{"formula": "antiperovskite Sr3SbN", "case": "temperature: 300, bands: hse06, carriers: holes, doping: 19", "xc": "strained cells' stresses (r2SCAN+rVV10)", "longitudinal elastic stiffness given to AMSET [GPa]": 109}
{"formula": "Sm2O2S", "sg": "No. 164", "xc": "strained cells' stresses (PBEsol)", "longitudinal elastic stiffness given to AMSET [GPa]": 208}
{"formula": "TlHoS2", "sg": "R-3m", "case": "temperature: 300, carriers: holes, doping: 19", "xc": "strained cells' stresses (PBEsol)", "longitudinal elastic stiffness given to AMSET [GPa]": 93}
{"formula": "ZnAs2N4", "sg": "Fd-3m", "case": "temperature: 300, bands: hse06, carriers: electrons, doping: 19", "xc": "strained cells' stresses (r2SCAN)", "longitudinal elastic stiffness given to AMSET [GPa]": 404}
{"formula": "KNa2BN2", "sg": "I4/mmm", "xc": "strained cells' stresses (r2SCAN)", "longitudinal elastic stiffness given to AMSET [GPa]": 61}
{"formula": "Na2ZrS3", "sg": "No. 12", "case": "temperature: 300, bands: hse06, carriers: holes, doping: 19", "xc": "strained cells' stresses (r2SCAN)", "longitudinal elastic stiffness given to AMSET [GPa]": 89}
{"formula": "Si-wadeite (K2Si4O9)", "case": "temperature: 300, bands: hse06, carriers: holes, doping: 19", "xc": "strained cells' stresses (r2SCAN)", "longitudinal elastic stiffness given to AMSET [GPa]": 187}
{"formula": "rock-salt BaTe", "sg": "No. 225", "case": "temperature: 300, bands: hse06, carriers: electrons, doping: 19", "xc": "strained cells' stresses (r2SCAN+rVV10)", "longitudinal elastic stiffness given to AMSET [GPa]": 57}